surface reaction N2H4(ads) → 2 NH2(ads) on Mo(110) with 1.7 preadsorbed Cp ligands per nm², 1.75 nm² surface supercell; rev-vdW-DF2 (remark: this method missed its lab check on clean surfaces' barriers); activation barrier from the adsorbed reactant: 0.23 eV; reverse activation barrier from the separately adsorbed products: 3.01 eV